Mg3Pb5S7Se (R3m)
functional: DFT-PBEsol
theoretical band gap: 0.00 eV

1T-hafnium disulphide, +0.5% isotropic strain within the (0001) plane
functional: DFT-HSE06
theoretical band gap: 1.64 eV
observed: unstrained HfS2 (P-3m1): band gap 1.9 eV

Sb2AlAs3 (I-4m2)
functional: DFT-HSE06
theoretical band gap: 0.00 eV

Y2ScAlO6 (Fm-3m)
functional: DFT-PBE
theoretical band gap: 2.60 eV